| Compound | Symmetry | System | expt. | Method | E_f [eV/atom] |
|---|---|---|---|---|---|
| SrW₅Ge₃ | C2/c, #15 | - | - | r2SCAN | -0.10 |
| Ag₃Sb | Pm-3m, #221 | - | Ag3Sb (phase not stated): formation enthalpy -23 kJ/mol (298 K) | r²SCAN+rVV10 | 0.04 |
| Au₂CmBr₅ | Pmmn, #59 | - | - | r²SCAN+rVV10 | -0.96 |
| Y6O8(O2) | C2/m | - | - | r2SCAN | -3.59 |
| V₂ReMn | Fm-3m, #225 | - | - | r2SCAN | -0.31 |
| BaSrGa₂Se₅ | C2/c, #15 | - | - | r2SCAN | -1.48 |
| LiV₃Rh₄Sb₄ | P-43m, #215 | - | - | r2SCAN | -0.52 |
| Ru5B2 | P63/mmc | - | - | r2SCAN | -0.15 |
| Cs₄SnGe₈ | I4mm, #107 | - | - | r2SCAN | -0.19 |
| NeRuAs₂ | P-3m1, #164 | non-spin-polarized | - | r²SCAN+rVV10 | 0.06 |
| V6SnSb | Pm-3 | - | - | r2SCAN | -0.20 |
| ordered Mg₀.₅Zn₂.₅Ir | P4/mmm, #123 | - | - | r2SCAN | -0.30 |
| Mo₇C₂ | P-3m1, #164 | - | - | r2SCAN | 0.15 |
| AlRhO₃ | C2/m, #12 | - | - | r²SCAN+U | -2.12 |
| WRh₃As₅ | P-6m2, #187 | - | - | r²SCAN+rVV10 | -0.13 |
| Cu₂VO₅ | C2/c, #15 | - | - | r2SCAN | -1.42 |